Calculated properties

Formula & Symmetry & Theory & Result \\
\hline
tetragonal scandium gallium sulfide Sc$_4$GaS$_3$ & I4/mmm, no. 139 & r2SCAN & density 3.87 g/cm³; energy above competing phases 23 meV/atom; cohesive energy 5.23 eV/atom; states at Fermi level 0.25 per eV per atom \\
monoclinic MnZnSi$_2$O$_6$ & P2$_1$/c, no. 14 & r2SCAN+U & density 4.13 g/cm³; energy above competing phases 20 meV/atom \\
triclinic V$_3$Sr$_3$Sb$_2$O$_{14}$ & P-1, no. 2 & r2SCAN & density 4.53 g/cm³; energy above competing phases 56 meV/atom; cohesive energy 5.50 eV/atom \\
cubic vanadium indium nitride V$_3$InN & Pm-3m, no. 221 & r2SCAN & density 6.93 g/cm³; energy above competing phases 114 meV/atom; cohesive energy 4.82 eV/atom; states at Fermi level 0.71 per eV per atom \\
HoFe2Al & R-3m & r2SCAN & density 7.80 g/cm³; energy above competing phases 31 meV/atom; states at Fermi level 0.61 per eV per atom \\
tetragonal scandium titanium oxide ScTiO & P4/nmm, no. 129 & PBEsol & density 4.65 g/cm³; energy above competing phases 5 meV/atom; states at Fermi level 0.60 per eV per atom \\
monoclinic Ho-Cu-Sn compound Ho$_3$Cu$_4$Sn$_4$ & C2/m, no. 12 & r2SCAN & density 9.12 g/cm³; energy above competing phases 8 meV/atom; states at Fermi level 0.20 per eV per atom \\
tetragonal Hf-Cu-Au compound HfCuAu & I4mm, no. 107 & r2SCAN & density 14.57 g/cm³; energy above competing phases 64 meV/atom; cohesive energy 4.93 eV/atom; states at Fermi level 0.32 per eV per atom \\